inverse perovskite La₃InO, +1.5% uniaxial deformation along [110]; r2SCAN+D4; N(E) within ~0.2 eV of E_F 0.588 states/eV per atom; strain-induced change in total energy 1.821 meV atom⁻¹; σ (uniaxial, tension positive) 1.450 GPa